Computed values

r²SCAN+rVV10 gives NF₃ on Mo(110) with one threefold-hollow O per two surface Mo atoms in a (2×1) arrangement (intact molecule, surface coverage 0.89 nm^-2) (remark: at best metastable, as a reacted form is lower in r2SCAN+rVV10) a shortest bond from adsorbate N to surface Mo of 2.86 Å and a largest change in F-N bond length on adsorption of -0.018 Å.